Calculated properties

Q: What does DFT (r2SCAN) give for a neutral Ag-on-La antisite (17-fold site) in La3Ag5Zn6 (C2/m) (28-atom cell)?
A: The mean outward displacement of first-shell atoms from the defect site is -0.055 Å and the greatest distance moved by any host atom is 0.259 Å.

Task: estimate the DFT (r2SCAN) result for a neutral Mo vacancy in Ta3MoC2 (P3m1) (24-atom cell).
Answer: mean outward displacement of first-shell atoms from the defect site 0.028 Å and greatest distance moved by any host atom 0.085 Å

Task: estimate the DFT (r2SCAN) result for a neutral phosphorus vacancy (VP) (next to 4 Ga) in In$_2$Ga$_3$P$_3$Sb$_2$ (Cm) (30-atom supercell).
Answer: mean outward displacement of first-shell atoms from the defect site -0.544 Å and greatest distance moved by any host atom 2.211 Å

Q: What does DFT-PBEsol give for a neutral chromium-on-nickel antisite defect (CrNi) (site 1 of 5) in CrNi$_{14}$Cu (P4/mmm) (32-atom supercell) (remark: doubtful)?
A: The mean outward displacement of first-shell atoms from the defect site is -0.012 Å and the greatest distance moved by any host atom is 0.020 Å.

Task: estimate the DFT (r2SCAN) result for a neutral ruthenium vacancy (VRu) (next to 3 Mo, 8 Ru and 1 W) in WMo$_3$Ru$_{12}$ (P$\bar{6}$m2) (48-atom supercell).
Answer: mean outward displacement of first-shell atoms from the defect site -0.018 Å and greatest distance moved by any host atom 0.047 Å

Task: estimate the DFT (r2SCAN) result for a neutral niobium vacancy (Vac$_{\mathrm{Nb}}$) (site 2 of 2) in TaNb$_2$VN$_4$ (P3m1) (32-atom supercell).
Answer: mean outward displacement of first-shell atoms from the defect site 0.070 Å and greatest distance moved by any host atom 0.143 Å

Q: What does r²SCAN+D3(BJ) give for a neutral tellurium vacancy (VTe) in CdI2-type HfTe$_2$ (27-atom supercell)?
A: The mean outward displacement of first-shell atoms from the defect site is 0.343 Å and the greatest distance moved by any host atom is 0.349 Å.

Q: What does DFT (r2SCAN) give for a neutral sulfur vacancy (VS) in Cd$_5$S$_4$Se (I$\bar{4}$) (30-atom supercell)?
A: The mean outward displacement of first-shell atoms from the defect site is -0.287 Å and the greatest distance moved by any host atom is 0.592 Å.

Q: What does DFT (r2SCAN) give for a neutral titanium-on-tungsten antisite defect (TiW) in Hf$_2$WTiC$_4$ (R3m) (32-atom supercell)?
A: The mean outward displacement of first-shell atoms from the defect site is 0.006 Å and the greatest distance moved by any host atom is 0.019 Å.

Q: What does DFT (r2SCAN) give for a neutral platinum vacancy (VPt) in PtCu$_6$ (I4/mmm) (35-atom supercell)?
A: The mean outward displacement of first-shell atoms from the defect site is -0.063 Å and the greatest distance moved by any host atom is 0.092 Å.

Q: What does DFT-PBEsol give for a neutral tellurium vacancy (VTe) (4-fold site) in CsUTiTe$_5$ (Pmma) (32-atom supercell)?
A: The mean outward displacement of first-shell atoms from the defect site is 0.069 Å and the greatest distance moved by any host atom is 0.200 Å.

Q: What does hybrid DFT (HSE06) give for a neutral oxygen vacancy (VO) in LiScC$_2$O$_6$ (R$\bar{3}$) (30-atom supercell)?
A: The mean outward displacement of first-shell atoms from the defect site is -0.294 Å and the greatest distance moved by any host atom is 0.497 Å.

Q: What does DFT (r2SCAN) give for a neutral aluminum vacancy (VAl) (next to 10 Al, 1 Cu and 1 Mo) in MoCuAl$_{10}$ (P$\bar{1}$) (36-atom supercell)?
A: The mean outward displacement of first-shell atoms from the defect site is -0.041 Å and the greatest distance moved by any host atom is 0.240 Å.

Task: estimate the DFT (r2SCAN) result for a neutral oxygen vacancy (Vac$_{\mathrm{O}}$) in AgCu$_3$V$_4$O$_{12}$ (Im$\bar{3}$) (40-atom supercell).
Answer: mean outward displacement of first-shell atoms from the defect site 0.093 Å and greatest distance moved by any host atom 0.167 Å

Q: What does DFT (r2SCAN) give for a neutral Cd vacancy (site 5 of 7) in Cd7STe6 (R3m) (42-atom cell)?
A: The mean outward displacement of first-shell atoms from the defect site is -0.206 Å and the greatest distance moved by any host atom is 0.246 Å.

Q: What does DFT (r2SCAN) give for a neutral scandium vacancy (VSc) (next to 2 Co and 6 Ru) in Sc$_6$Ru$_5$Co (Immm) (24-atom supercell)?
A: The mean outward displacement of first-shell atoms from the defect site is -0.050 Å and the greatest distance moved by any host atom is 0.085 Å.

Task: estimate the DFT (r2SCAN) result for a neutral palladium vacancy (VPd) (site 1 of 5) in TiPd$_{14}$Sn (P4/mmm) (32-atom supercell).
Answer: mean outward displacement of first-shell atoms from the defect site -0.030 Å and greatest distance moved by any host atom 0.036 Å

Task: estimate the DFT (r2SCAN) result for a neutral aluminum vacancy (VAl) in Hf$_2$Ti$_3$Al$_2$C$_3$ (R$\bar{3}$m) (40-atom supercell).
Answer: mean outward displacement of first-shell atoms from the defect site 0.008 Å and greatest distance moved by any host atom 0.053 Å

Task: estimate the DFT (r2SCAN) result for a neutral sulfur vacancy (VS) in YAgS$_2$ (P$\bar{4}$2$_1$m) (32-atom supercell).
Answer: mean outward displacement of first-shell atoms from the defect site -0.407 Å and greatest distance moved by any host atom 1.272 Å

Q: What does DFT (r2SCAN) give for a neutral aluminum-on-silver antisite defect (AlAg) (site 4 of 4) in Ag$_2$Al (Cm) (36-atom supercell)?
A: The mean outward displacement of first-shell atoms from the defect site is -0.014 Å and the greatest distance moved by any host atom is 0.079 Å.

Q: What does r²SCAN+D3(BJ) give for a neutral S vacancy (next to 2 Mo and 1 Ti) in Ti2WMoS8 (Pmm2) (24-atom cell)?
A: The mean outward displacement of first-shell atoms from the defect site is 0.163 Å and the greatest distance moved by any host atom is 0.481 Å.

Task: estimate the DFT (r2SCAN) result for a neutral scandium vacancy (VSc) (site 1 of 2) in MgSc$_4$In$_3$ (Pmma) (32-atom supercell).
Answer: mean outward displacement of first-shell atoms from the defect site -0.048 Å and greatest distance moved by any host atom 0.095 Å

Q: What does DFT (r2SCAN) give for a neutral silicon-on-tin antisite defect (SiSn) (next to 2 Ge and 2 Si) in Si$_5$Ge$_3$Sn$_2$ (Cm) (30-atom supercell)?
A: The mean outward displacement of first-shell atoms from the defect site is -0.177 Å and the greatest distance moved by any host atom is 0.184 Å.

Task: estimate the DFT (r2SCAN) result for a neutral scandium-on-manganese antisite defect (ScMn) in ScMnAl (Imma) (36-atom supercell).
Answer: mean outward displacement of first-shell atoms from the defect site 0.083 Å and greatest distance moved by any host atom 0.126 Å

Task: estimate the DFT (r2SCAN) result for a neutral cobalt-on-platinum antisite defect (CoPt) in PdPtCo$_2$Ge$_2$ (P4mm) (24-atom supercell).
Answer: mean outward displacement of first-shell atoms from the defect site -0.040 Å and greatest distance moved by any host atom 0.301 Å

Q: What does DFT-PBEsol give for a neutral calcium vacancy (VCa) in CaTiF$_6$ (R$\bar{3}$) (32-atom supercell)?
A: The mean outward displacement of first-shell atoms from the defect site is 0.024 Å and the greatest distance moved by any host atom is 0.030 Å.

Task: estimate the DFT (r2SCAN) result for a neutral Mn vacancy in Cs2TlMnCl6 (Fm-3m) (40-atom cell).
Answer: mean outward displacement of first-shell atoms from the defect site 0.427 Å and greatest distance moved by any host atom 0.427 Å

Q: What does DFT (r2SCAN) give for a neutral vanadium-on-ruthenium antisite defect (site 1 of 3) in V$_2$Ru$_3$Ir$_3$ (Pm) (32-atom supercell)?
A: The mean outward displacement of first-shell atoms from the defect site is 0.015 Å and the greatest distance moved by any host atom is 0.149 Å.

Task: estimate the DFT (r2SCAN) result for a neutral niobium vacancy (VNb) (site 1 of 2) in HfNb$_2$WN$_2$ (P4mm) (24-atom supercell).
Answer: mean outward displacement of first-shell atoms from the defect site 0.039 Å and greatest distance moved by any host atom 0.251 Å

Q: What does DFT (r2SCAN) give for a neutral aluminum vacancy (VAl) in Pd$_8$InAl$_2$ (P$\bar{1}$) (33-atom supercell)?
A: The mean outward displacement of first-shell atoms from the defect site is -0.026 Å and the greatest distance moved by any host atom is 0.107 Å.

Q: What does hybrid DFT (HSE06) give for a neutral Mg-on-Sc antisite (site 1 of 2) in Mg3Sc2SiO8 (Cm) (28-atom cell)?
A: The mean outward displacement of first-shell atoms from the defect site is 0.053 Å and the greatest distance moved by any host atom is 0.332 Å.

Q: What does DFT-PBEsol give for a neutral chromium-on-selenium antisite defect (CrSe) in CrAsSe (Pca2$_1$) (24-atom supercell) (remark: doubtful)?
A: The mean outward displacement of first-shell atoms from the defect site is -0.405 Å and the greatest distance moved by any host atom is 1.304 Å.